HfTaSe4 (P2/m, no. 10)
functional: PBE+D3(BJ)
volume per atom: 22.4 Å^3/atom

BST 50/50 (BaSrTi2O6) (Cm, no. 8), P_O defect (site 3 of 4), 16.7% P
functional: DFT-PBEsol
cell length a: 7.364 Å
unit-cell parameter b: 8.594 Å
unit-cell edge length c: 4.979 Å
mean dopant-site bond length (CN = 2): 2.458 Å
relative change in volume per atom: 27.87 %

AgCuCl2(11-20) surface (P3m1, no. 156), 7.9 Å film
functional: DFT-PBEsol
CBM depth below vacuum: 4.20 eV

ordered PbSe0.2Te0.8 (I4/mmm, no. 139), Sb_Pb defect (next to 1 Se and 5 Te), 10% Sb
functional: DFT-PBEsol
remark: doubtful
total spin moment per cell: 0.259 μ_B
maximum local spin moment: 0.072 μ_B